TiPt₆Pd (P4/mmm); MACE-MPA-0 (machine-learned potential) (remark: without LO-TO splitting); maximum zone-center phonon frequency (no LO-TO splitting) 191 cm^-1
Zr₂Zn (I4/mmm); PBEsol; crystallographic density Dx 6.966 g/cm³; mean nearest-neighbor separation 2.885 Å; a 3.255 Å; unit-cell parameter c 11.15 Å; average of the 12 shortest interatomic distances from the Zr site 3.084 Å [measured: a = 3.3, c = 11.26 Å (MoSi2 type)]